First-principles data

α-cristobalite SiO2(101) with 4.9 single silanols per nm², surface O atom (bonded to Si, and to Ta of the adsorbate; level with the adsorbate-free surface's top heavy atom) beside reacted Ta(NMe2)5 (turned into C10H31N5Ta (with H from the slab, on O)), coverage 0.61 per nm² by HSE06 ΔSCF on r2SCAN+rVV10 geometries (remark: its lab check passed, but had no case like this; other products may be lower) → EB(O 1s) (adsorbate-free surface E_vac = 0, calibrated to one experimental line) 536.31 eV, O 1s chemical shift referenced to the substrate's own O 1s line -1.64 eV